Simulation summary

ZrPd<sub>2</sub>Cu intermetallic (space group I4/mmm, #139) (-4.5% isotropic strain within the (110) plane) was studied in DFT-r2SCAN, where its (110) out-of-plane strain equals 4.724 %. Within DFT-r2SCAN, TiMo<sub>2</sub>Al<sub>2</sub> intermetallic (space group P4/mbm, #127) (-3.6% isotropic strain within the (110) plane) is found to have a (110) out-of-plane strain of 2.326 %. Within DFT-r2SCAN, As<sub>3</sub>PbPd<sub>4</sub>Sr<sub>2</sub> (space group P-4m2, #115) (-1.5% isotropic strain within the (110) plane) is found to have a (110) out-of-plane strain of 1.969 %. magnesium zinc oxide (MgZn<sub>2</sub>O<sub>3</sub>) (space group I-4m2, #119) (-1% isotropic strain within the (110) plane) was studied in DFT-PBEsol, where its (110) out-of-plane strain equals 1.468 %. Within DFT-r2SCAN, hafnium manganese arsenide (HfMn<sub>2</sub>As<sub>2</sub>) (space group I4/mmm, #139) (-0.5% isotropic strain within the (110) plane) is found to have a (110) out-of-plane strain of 0.583 %. Fe<sub>3</sub>Co<sub>3</sub>Ni intermetallic (space group I4mm, #107) (+1.2% isotropic strain within the (110) plane) was studied in DFT-r2SCAN, where its (110) out-of-plane strain equals -2.090 %. Ir<sub>8</sub>Ni intermetallic (space group I4/mmm, #139) (+1% isotropic strain within the (110) plane) was studied in DFT-r2SCAN, where its (110) out-of-plane strain equals -0.885 %. HfZrPt2Pd4 (space group P4/mmm) (+0.8% biaxial strain in the (110) plane) was studied in DFT-r2SCAN, where its (110) out-of-plane strain equals -0.826 %. Within DFT-r2SCAN, RhSn<sub>2</sub> intermetallic (space group I4/mcm, #140) (-2% isotropic strain within the (110) plane) is found to have a (110) out-of-plane strain of 1.561 %. Within DFT-r2SCAN, RuO2 (space group P42/mnm) (-0.5% biaxial strain in the (110) plane) is found to have a (110) out-of-plane strain of 0.253 %. Within DFT-r2SCAN, Ta5Ga3 (space group I4/mcm) (+1.6% biaxial strain in the (110) plane) is found to have a (110) out-of-plane strain of -0.966 %. O<sub>2</sub>TeY<sub>2</sub> (space group I4/mmm, #139) (-1% isotropic strain within the (110) plane) was studied in DFT-r2SCAN, where its (110) out-of-plane strain equals 0.525 %.